DFT results

formula	space group	case	theory	remark	result
TiSi2C3	I-4m2	-0.75% uniaxial strain along [001]	GGA-PBEsol	-	energy relative to the unstrained cell 0.496 meV/atom; uniaxial stress, positive in tension -1.774 GPa
Pt2BaAs	I-42d	-3% uniaxial strain along [110]	r²SCAN+SOC	-	energy relative to the unstrained cell 2.873 meV/atom; uniaxial stress, positive in tension -1.130 GPa
NbSiAs	P4/nmm	-2% biaxial strain in the (110) plane	MACE-MPA-0 (machine-learned potential)	-	energy relative to the unstrained cell 17.28 meV/atom; mean in-plane stress, positive in tension -8.695 GPa
Hf2RuCu	Fm-3m	-1.6% uniaxial strain along [110]	PET-OMAD-S (machine-learned potential)	-	energy relative to the unstrained cell 1.734 meV/atom; uniaxial stress, positive in tension -2.088 GPa
AgHg2GaTe4	I-42m	+2.4% biaxial strain in the (001) plane	GGA-PBEsol	-	energy relative to the unstrained cell 4.665 meV/atom; mean in-plane stress, positive in tension 0.968 GPa
zinc blende aluminum arsenide	-	+4.5% shear strain between [001] and [110]	r²SCAN	-	energy relative to the unstrained cell 8.418 meV/atom; shear stress 2.619 GPa
cubic titanium disulfide	-	+6.75% shear strain between [110] and [001]	r²SCANh	-	energy relative to the unstrained cell 12.97 meV/atom; shear stress 3.051 GPa
Sn2HgMgP4	I-4	-1.6% uniaxial strain along [001]	vdW-DF-cx	-	energy relative to the unstrained cell 0.882 meV/atom; uniaxial stress, positive in tension -0.676 GPa
CaGe4O9	C2	+1% biaxial strain in the (010) plane, other dimensions held	MACE-MPA-0 (machine-learned potential)	-	energy relative to the unstrained cell 2.162 meV/atom; mean in-plane stress, positive in tension 2.693 GPa
Ga4Mo2Ti5Hf	C2/m	+0.8% biaxial strain in the (001) plane	PET-OMAD-S (machine-learned potential)	-	energy relative to the unstrained cell 1.408 meV/atom; mean in-plane stress, positive in tension 1.756 GPa
Hg2Cd3S4Se	R3m	+2% biaxial strain in the (0001) plane	GGA-PBEsol	-	energy relative to the unstrained cell 5.787 meV/atom; mean in-plane stress, positive in tension 1.799 GPa
BaNb2O6	C2/m	-1.6% uniaxial strain along [001]	optB88-vdW	-	energy relative to the unstrained cell 1.785 meV/atom; uniaxial stress, positive in tension -2.321 GPa
Pb3SeTe2	Immm	+2% biaxial strain in the (001) plane	GFN1-xTB (tight binding)	-	energy relative to the unstrained cell 12.16 meV/atom; mean in-plane stress, positive in tension 3.262 GPa
Ca3AlO	Pm-3m	-0.5% uniaxial strain along [110]	SOGGA	doubtful: the k-mesh, or the interpolation on it, may be too coarse	energy relative to the unstrained cell 0.203 meV/atom; uniaxial stress, positive in tension -0.480 GPa
silver aluminate	P63/mmc	+1.5% biaxial strain in the (11-20) plane, other dimensions held	CHGNet 0.3.0 (machine-learned potential)	-	energy relative to the unstrained cell 4.779 meV/atom; mean in-plane stress, positive in tension 4.311 GPa
bismuth oxyselenide	I4/mmm	+1% uniaxial strain along [100], other dimensions held	PET-OMat-S (machine-learned potential)	-	energy relative to the unstrained cell 0.843 meV/atom; uniaxial stress, positive in tension 1.258 GPa
Ag6AsPS8	Pm	-2.4% uniaxial strain along [100], other dimensions held	r²SCAN	-	energy relative to the unstrained cell 1.838 meV/atom; uniaxial stress, positive in tension -1.043 GPa
ZnMg3O4	P-6m2	-0.75% biaxial strain in the (0001) plane	GGA-PBEsol	-	energy relative to the unstrained cell 1.211 meV/atom; mean in-plane stress, positive in tension -1.962 GPa
rock-salt SrO	Fm-3m	+1.6% biaxial strain in the (001) plane, other dimensions held	r²SCAN+D3(BJ)-ATM	-	energy relative to the unstrained cell 6.113 meV/atom; mean in-plane stress, positive in tension 3.430 GPa
InRhHf4	P4/mmm	+1.2% biaxial strain in the (001) plane	PET-OMAD-S (machine-learned potential)	-	energy relative to the unstrained cell 1.635 meV/atom; mean in-plane stress, positive in tension 1.137 GPa
Mg2BrI3	Pm	+3% uniaxial strain along [010], other dimensions held	MACE-MPA-0+D3(BJ) (machine-learned potential)	-	energy relative to the unstrained cell 4.413 meV/atom; uniaxial stress, positive in tension 1.388 GPa
digallium pentatelluride	I4/m	+1.2% biaxial strain in the (001) plane	WC	-	energy relative to the unstrained cell 1.983 meV/atom; mean in-plane stress, positive in tension 0.656 GPa
spinel CdIn2O4	Fd-3m	+2.4% biaxial strain in the (111) plane, other dimensions held	r²SCAN	-	energy relative to the unstrained cell 15.98 meV/atom; mean in-plane stress, positive in tension 7.272 GPa
KFrI2	R-3m	-1.5% biaxial strain in the (0001) plane	GGA-PBEsol	-	energy relative to the unstrained cell 0.821 meV/atom; mean in-plane stress, positive in tension -0.178 GPa